compound; space group; theory; density [g/cm³]; energy above competing phases [meV/atom]; cohesive energy [eV/atom]; states at Fermi level [per eV per atom]
Th₂CN; R-3m, no. 166; r²SCAN; 11.05; -3; 7.17; 0.31